Computed values

L21 MnPd2In
functional: PBEsol
volume per atom: 15.7 Å³ per atom

CaO3 (space group #41)
functional: r²SCAN
a: 5.656 Å
lattice constant b: 6.080 Å
unit cell dimension c: 5.607 Å
density: 3.034 g/cm^3
mean NN distance: 1.676 Å
minimum distance from Ca to its nearest neighbors: 2.365 Å

Sc2InAlN4 (space group #166)
functional: PBEsol
elastic tensor component C33: 423.5 GPa
elastic tensor component C44: 106.4 GPa
Voigt-Reuss-Hill Poisson ratio ν_VRH: 0.256
longitudinal sound velocity vl (polycrystalline): 8.272 km/s
polycrystalline transverse sound velocity: 4.734 km/s
Debye temperature from elastic wave velocities: 708.6 K

NbW4Mo (space group #12)
functional: r²SCAN
minimum distance from Nb to its nearest neighbors: 2.752 Å
longest Nb bond length in the first coordination shell: 2.773 Å

chalcopyrite AGS, [110] axis strained by +2.4%, remaining dimensions unchanged
functional: HSE06
computed Eg: 2.18 eV
experiment: unstrained AgGaS2 (I-42d): band gap = 2.7 eV (300 K, thermal gap)

Ba2SrCa7Mg2 (space group #107)
functional: r²SCAN
formation enthalpy: 0.00 eV per atom

InGaAlVAs4 (space group #6)
functional: SevenNet-0 (machine-learned potential)
remark: without LO-TO splitting
highest Γ-point phonon frequency: 286 cm^-1

Cu2CdGeSe2Te2 (space group #42)
functional: optPBE-vdW
formation enthalpy: -0.24 eV per atom